Computed values

cobalt (Co) (No. 194), decohesion at a (0001) layer of hafnium atoms substituting for cobalt, Hf areal density 4.78 nm⁻², i.e. 1 per 4 in-plane primitive cells, uncharged cell, interlayer spacing 1.98 Å at the cut by GGA-PBEsol (remark: not checked against measurements) -> relaxed work of separation W_sep (both surfaces combined) 4.40 J/m²